{"compound": "SiFI_ad → SiF_ad + I_ad on TiSi2(021) (C49 phase, Si termination, axes b > c > a)", "method": "rev-vdW-DF2", "remark": "not checked against measurements", "ΔE_r (each adsorbed species calculated separately) [eV]": -0.76}
{"compound": "the reaction CH3C(C)O* → CH3CC* + O* on Si-terminated MnP-type RhSi(011) (axes b < a < c)", "method": "RPBE//rev-vdW-DF2", "remark": "not checked against measurements", "ΔE_r (each adsorbed species calculated separately) [eV]": 0.74}
{"compound": "elementary step Ta(CH3OH)(CH3O)2(NH)(ad) → Ta(CH3O)2(NH)(ad) + CH3OH(ad) on ε-TaN(10-11) terminated by N atoms", "method": "rev-vdW-DF2", "remark": "this method puts whole depositions too far uphill", "ΔE_r (each adsorbed species calculated separately) [eV]": -0.70}
{"compound": "bond scission of adsorbed SiH3SiH that gives SiH3* and SiH* on the Si-terminated (111) surface of NiSi2", "method": "RPBE//rev-vdW-DF2", "remark": "not checked against measurements", "ΔE_r (each adsorbed species calculated separately) [eV]": -0.22}
{"compound": "the reaction Al(iPr-amd)(C2H5)* → Al(iPr-amd)* + C2H5* on Al/Ni-terminated NiAl(110)", "system": "iPr-amd: N,N'-diisopropylacetamidinate", "method": "RPBE//rev-vdW-DF2", "remark": "this method puts whole depositions too far uphill", "ΔE_r (each adsorbed species calculated separately) [eV]": -0.15}
{"compound": "bond-breaking step that turns adsorbed CH3N(CH2)CH2CN(CH)CH3 into adsorbed CH3N(CH)CH2CN(CH)CH3 plus hydrogen adatom on Al/Co-terminated CoAl(110)", "method": "RPBE//rev-vdW-DF2", "remark": "not checked against measurements", "ΔE_r (each adsorbed species calculated separately) [eV]": 0.02}
{"compound": "NH3* + F* → NH2* + HF* on Rh(211)", "method": "rev-vdW-DF2", "remark": "not checked against measurements", "ΔE_r (each adsorbed species calculated separately) [eV]": 0.29}
{"compound": "α-cristobalite SiO2(101) with a single-silanol density of 4.9 nm⁻²", "system": "reaction O-SiHCl2* + H → O-SiCl2* + H2 (hydrogen abstraction by a radical; following O-H* + SiHCl3 → O-SiHCl2* + HCl; the grafted Si is bonded to one O of the surface), 1.63 nm² cell", "method": "HSE06-D3(BJ)//r²SCAN+rVV10 with a CCSD(T) cluster correction", "remark": "not checked against measurements", "reaction energy with reactants and products at infinite separation [eV]": -0.44, "energy change on going from infinitely separated reactants to surface-bound products, before any desorb [eV]": -0.52, "energy change on desorption of the product molecule (adsorbed → gas) [eV]": 0.08}